DFT results

Within ωB97M-V without VV10//ωB97X-D3(BJ), gaseous AsHPh (name: hydrido(phenyl)arsenic) (remark: not checked against measurements) is found to have a mean static electronic polarizability of 15.7 Å³.